Compound  Symmetry  System  Functional  Remark  Result
zirconium magnesium silicide (ZrMgSi)  P6̄m2  -  r²SCAN  -  crystallographic density D_x 4.297 g/cm^3; mean distance to the closest neighbouring atom 2.652 Å; a 4.268 Å; unit-cell edge length c 3.519 Å; average of the 3 shortest interatomic distances from the Mg site 2.464 Å
Sr2ZnO3  Pnma  -1% biaxial strain in the (100) plane  r2SCAN+D3(BJ)  -  orientationally averaged electronic relative permittivity ε_r,∞ 3.780; polarization-averaged long-wavelength refractive index 1.944
SbSeBr  P3m1  -  r2SCAN+D3(BJ)  without LO-TO splitting  ω_max(Γ) 216 cm-1
Y-Pt-Ni compound Y₂Pt₂Ni  Immm  -  BEEF-vdW  -  mean atomic volume 20 Å³ per atom
WPd3  I4/mmm  +2% uniaxial strain along [110], other dimensions held  PET-OMAD-S (machine-learned potential)  -  strain energy 6.869 meV per atom; applied uniaxial stress (σ > 0 for tension) 7.212 GPa
SnZrSSe₃  P3m1  at 1.5 GPa  r2SCAN+rVV10  -  a 3.751 Å; unit-cell edge length c 11.91 Å; crystallographic density D_x 5.477 g/cm^3; mean distance to the closest neighbouring atom 2.647 Å
dicobalt silicide  P6̄2m  on the lattice of Pd2Si  LDA  -  average DOS within approximately ±0.2 eV of the Fermi level 1.665 states/eV per atom; spin polarization around the Fermi energy -77.52 %; maximum spin magnetic moment on a single atom 1.303 Bohr magnetons
barium silver bismuth sulfide (Ba₂Ag₅BiS₆)  C2/m  -  r²SCAN  -  mean atomic volume 24 Å³ per atom
InScCO  P6₃mc  -  PBEsol  -  ΔH_f -1.1 eV atom⁻¹
Hf-In compound HfIn₂  P4/mmm  -  r²SCAN  -  product of resistivity and electron mean free path in the ab plane 10.69 10⁻¹⁶ Ω m²; c-axis resistivity scaling figure of merit (ρ_0λ) 14.76 10⁻¹⁶ Ω m²
Tl2CdZnF6  Fm-3m  -  PET-MAD-S 1.6 (machine-learned potential)  -  isotropic aggregate V_P 3.803 km/s; polycrystalline transverse sound velocity 1.789 km/s; Debye temperature Θ_D from the average sound velocity 240.9 K
GaIn₃P₃As  Amm2  +3% biaxial strain in the (001) plane, other dimensions held  DD-r2SCANH  -  computed E_g^dir 0.872 eV